Simulation summary

r2SCAN ΔSCF on r2SCAN+rVV10 geometries run on bare (111) face of Cu2O, surface Cu atom (bonded to O, and to Cl of the adsorbate; 0.6 Å below the adsorbate-free surface's top heavy atom) beside reacted Si2Cl6 (split into Cl4Si2 (on Cu and O) and 2 × Cl (on Cu)), adsorbed at an areal density of 0.81/nm² (remark: its lab check passed, but had no case like this; another termination may be more stable; the surface is metastable, as it has a lower form; other products may be lower; less sure for a transition metal in a compound) finished: Cu 2p3/2 core-level shift with respect to the substrate line = 0.01 eV, initial-state contribution to the Cu 2p3/2 core-level shift relative to the substrate peak = -0.69 eV, screening component of the substrate-referenced copper 2p3/2 binding-energy shift = 0.70 eV
RPBE ΔSCF on r2SCAN+rVV10 geometries run on bare Al(111) surface, Cu atom (in C5H7CuO2; bonded to O, and to 3 Al of the surface) of the adsorbed product of the step Cu(acac)2 → Cu(acac)* + acac*, adsorbed at an areal density of 0.91/nm² (remark: not checked against measurements; the product may have lower forms; less sure for a transition metal in a compound) finished: core-level Cu 2p3/2 binding-energy shift (relative to Cu bonded to 2 O and 2 C in gaseous Cu(hfac)(vtms), after adding the adsorbate-free surface's work function) = -2.60 eV
r2SCAN ΔSCF on r2SCAN+rVV10 geometries run on OH-terminated α-cristobalite SiO2(101) bearing 4.9 single Si–OH groups per square nanometer, Cu atom (in C5H12CuNO; bonded to O and N, and to 2 O of the surface) of the adsorbed product of the step O-H* + Cu(dmap)2 → O-Cu(dmap)* + Hdmap (dmap = 1-dimethylamino-2-propoxo), adsorbed at an areal density of 0.61/nm² (remark: not checked against measurements; the product may have lower forms; about the mean of a spin-split line; less sure for a transition metal in a compound) finished: core-level Cu 2p3/2 binding-energy shift (relative to Cu bonded to 2 O and 2 C in gaseous Cu(hfac)(vtms)) = 0.11 eV, initial-state part of the Cu 2p3/2 shift (relative to Cu bonded to 2 O and 2 C in gaseous Cu(hfac)(vtms)) = 1.53 eV, final-state (screening) part of the Cu 2p3/2 shift (relative to Cu bonded to 2 O and 2 C in gaseous Cu(hfac)(vtms)) = -1.42 eV